{"compound": "FeCuSi", "space_group": "Cmcm", "system": "at 8 GPa", "method": "PBEsol", "longest distance from Fe to its first shell of neighbours [Å]": 2.561, "change in volume [%]": -3.832}
{"compound": "ZrTiSn₂Se₂", "space_group": "P4mm", "method": "r2SCAN", "volume [Å³/atom]": 21.3}
{"compound": "Li₅PS", "space_group": "P4/mmm", "method": "r²SCAN0", "computed band gap [eV]": 3.10}
{"compound": "ScCu₂O₄", "space_group": "I4₁/a", "method": "r2SCAN", "volume [Å³/atom]": 9.9}
{"compound": "Ba7As3N2", "space_group": "I4/mmm", "method": "r2SCAN", "density of states within about 0.4 eV of the Fermi level [states/eV per atom]": 0.548}
{"compound": "Co₄Ga", "space_group": "I4/m", "system": "-3.6% biaxial strain in the (001) plane, other dimensions held", "method": "HSE06", "net moment [μB/atom]": 1.29}
{"compound": "ZrSn3Se8", "system": "sheet", "method": "PBEsol+SOC", "density of states within about 0.2 eV of the Fermi level [states/eV per atom]": 0.122}
{"compound": "RaSrSTe", "space_group": "Cm", "method": "PBEsol", "volume [Å³/atom]": 35.5}